We ran BEEF-vdW on the (010) surface of K2CuNbSe4 [Fddd] (6.7 Å film) and found that its valence band maximum below the vacuum level is 4.73 eV.